DFT results

We ran PBEsol on Zr2Ni2Ag in P4/mbm (remark: without LO-TO splitting) and found that its highest zone-center phonon is 254 cm-1.

When HfGe in Cmcm is calculated with LDA (remark: doubtful: it includes the strain energy of another functional's geometry), the formation energy is -0.7 eV/atom.

We ran r2SCAN on Au4Ni4PdAgSr2 in C2 (remark: doubtful) and found that its energy of mixing from Sr2AgPdAu8 and Sr2AgPdNi8 in the P-6m2 structure is 5.628 meV/atom.

When BaLi2As2 (1 0 0) in I4/mmm (6.7 Å thick layer) is calculated with HSE03, the electron affinity is 2.3 eV.

We ran TM on TaZr2Si2 (1 0 0) in P4/mbm (13.7 Å thick layer) and found that its density of states within about 0.2 eV of the Fermi level is 0.789 states/eV per atom.

We ran rSCAN on VTeI in P2_1/m (remark: doubtful) and found that its electron effective mass is 1.98 m_e.

When PtCu2 in P-3m1 is calculated with r2SCAN+D3(BJ)-ATM+SOC, the formation energy is -0.1 eV/atom.

When a Ti atom occupying a Sn lattice site in Sn2ScBa3O9 in P-3m1 (substituted fraction x = 1/6) is calculated with HSE06 (remark: doubtful: the cells may be in different spin or electronic states, so their differences needn't come from the stated change), the substitution energy is -6.1 eV.